r²SCAN run on V4WRu (Cmmm, No. 65), -2% isotropic strain within the (001) plane finished: length of lattice vector a = 4.161 Å, lattice parameter b = 8.861 Å, lattice parameter c = 4.326 Å, D_calc = 10.18 g/cm³, average distance from each atom to its closest neighbor = 2.546 Å, shortest bond length from W to its first coordination sphere = 2.560 Å
HSE06+D3 run on ordered MgBr0.5I1.5 (Pm, No. 6), uniaxially strained by +1.5% along [010] finished: length of lattice vector a = 6.948 Å, lattice parameter b = 4.145 Å, lattice parameter c = 7.018 Å, D_calc = 4.184 g/cm³, average distance from each atom to its closest neighbor = 2.799 Å, shortest bond length from Mg to its first coordination sphere = 2.690 Å
r²SCAN run on TaNbCo (Fmmm) finished: length of lattice vector a = 4.987 Å, lattice parameter b = 8.476 Å, lattice parameter c = 8.717 Å, D_calc = 12.00 g/cm³, average distance from each atom to its closest neighbor = 2.565 Å
r²SCAN run on CsNaSeF6 (P312, No. 149) finished: length of lattice vector a = 5.764 Å, lattice parameter c = 6.328 Å, D_calc = 3.182 g/cm³, average distance from each atom to its closest neighbor = 2.105 Å, shortest bond length from Cs to its first coordination sphere = 3.005 Å, longest center-to-vertex distance in the Cs coordination polyhedron = 3.005 Å